First-principles data

Task: estimate the PBEsol on r2SCAN geometries result for silver interstitial in amorphous W39Si23N38 (relaxed from the largest voids, site-averaged) (remark: not checked against measurements; a learned potential made the glass; an estimate, as the glass settled further at some sites).
Answer: solution energy (against bulk Ag) 0.68 eV

Q: What does RPBE//r2SCAN+rVV10 give for the etch step HBr(g) → Br (on 1 Cu) + H (on 1 O), with the surface's Cu-Cu formed, and Cu-Cu parted (HBr splitting its H-Br bond, starting over Cu and O) on bare Cu2O(111) (1.24 nm² cell) (remark: not checked against measurements; the surface is metastable, as it has a lower form)?
A: The reaction energy (from the separated reactants to the product) is -1.35 eV.

Task: estimate the TASK result for interstitial O near the interface of amorphous HfO2 on amorphous InGaZn4O7 (1.6 Å into the amorphous HfO2 from interface 2, bonded to 1 O at charge +2, bonded to 1 Hf + 1 In + 2 Zn at charge -2) (remark: one site in one model; a metastable level in HSE06; the glass itself may hold the carrier; the defect moves or rebonds away from this site; its depth differs with its charge; the same calculation in HSE06 missed its lab check).
Answer: transition level above valence band of amorphous InGaZn4O7 (0/-1) 0.89 eV

Q: What does r2SCAN+rVV10 give for the removal of one surface atom as GaBr3(g) on clean (10-10) surface of GaN following HBr adsorption to a coverage of 3.0 molecules/nm² (0.99 nm² supercell) (remark: not checked against measurements; an upper bound)?
A: The removal energy (at the easiest site found, with any ligands taken from the surface) is 8.44 eV.